crystal; space group; case; theory; remark; result
TiFeCoIn; F-43m; on the lattice of TiFeCoAl; MACE-MPA-0 (machine-learned potential); -; "polycrystalline longitudinal elastic wave velocity vl 6.718 km s⁻¹; speed of sound (shear waves, polycrystal) 3.511 km s⁻¹; Debye temperature from elastic constants 506.6 K"
UPdZn4; F-43m; -; mBEEF; -; "N(E) within ~0.2 eV of EF 1.199 states/eV per atom; DOS spin polarization near EF 69.83 %; largest local magnetic moment (spin contribution) 2.791 Bohr magnetons"
ScBi3Ru2O9; C2/m; -; r²SCAN; -; magnetization M 0.1 μ_B/atom
ordered Rb2Al2.5In0.5; Imm2; -1% equibiaxial strain in (001); r²SCAN; doubtful: the gap is so narrow that the bands may be crossed or inverted; calculated lowest direct band-gap energy E_dir 0.461 eV
Lu6O3N2; C2/m; -; r²SCAN+SOC; -; N(E) within ~0.4 eV of EF 0.328 states/eV per atom
anti-CdI2-type dititanium monoxide; -; uniaxial strain ∥ [0001]: +0.5%; GFN1-xTB (tight binding); -; "N(E) within ~0.2 eV of EF 2.351 states/eV per atom; mean Fermi velocity ⟨vF⟩ 0.783 10⁵ m/s; strain energy per atom 0.447 meV per atom; axial stress under uniaxial loading (tensile positive) 1.018 GPa"
CdIn4P4S; R3m; -; HSE; -; calculated lowest direct band-gap energy E_dir 1.338 eV
La4Zn2Al; R-3m; -; PET-MAD-S 1.6 (machine-learned potential); -; "elastic stiffness constant C11 45.23 GPa; elastic stiffness constant C12 41.24 GPa; elastic stiffness constant C13 19.75 GPa; elastic stiffness constant C33 90.11 GPa; elastic stiffness constant C44 20.71 GPa"
C18H24N2O4; P-1; at 2 GPa; r²SCAN+D3(BJ); doubtful; effective mass of electrons 2.20 m0
CaIn2; P63/mmc; -; r²SCAN; -; N(E) within ~0.2 eV of EF 0.124 states/eV per atom
NaLuNi2F8; I422; -; PBE+U; -; "lattice parameter along the a axis 5.331 Å; c 10.33 Å"
Cs4HClBr2; P2/m; -; GGA-PBEsol; -; bulk modulus B0 12 GPa